Simulation summary

Ni3AgSn2Sb (Cm, no. 8), -1.5% biaxial strain in the (100) plane | r2SCAN meta-GGA | maximum distance from Ni to its first-shell neighbors 2.842 Å | strain component in the direction normal to (100) 1.970 %
Co4Ni (Immm, no. 71) | DFT (PBEsol) | maximum distance from Ni to its first-shell neighbors 2.460 Å
NiPtTe10 (C2/m, no. 12), -2% biaxial strain in the (001) plane | r2SCAN meta-GGA | maximum distance from Ni to its first-shell neighbors 2.618 Å | strain component in the direction normal to (001) 1.281 %
Mo2WCo5Ni4 (Pmm2, no. 25), at 6 GPa | r2SCAN meta-GGA | maximum distance from Ni to its first-shell neighbors 2.564 Å | dilatation ΔV/V -2.071 %
Co3Ni7 (Amm2, no. 38), -1% uniaxial strain along [100] | DFT (PBEsol) | maximum distance from Ni to its first-shell neighbors 2.476 Å | average lateral strain 0.369 %
RuNiCu (Imm2, no. 44), at 5 GPa | r2SCAN meta-GGA | maximum distance from Ni to its first-shell neighbors 2.611 Å | dilatation ΔV/V -2.044 %
Fe2Pt5Ni3 (C2/m, no. 12), -2% uniaxial strain along [010] | DFT (PBEsol) | maximum distance from Ni to its first-shell neighbors 2.811 Å | average lateral strain 0.810 %
NiTa2Se6 (C2/m), at 1.5 GPa | r2SCAN+rVV10 | maximum distance from Ni to its first-shell neighbors 2.323 Å | dilatation ΔV/V -3.781 %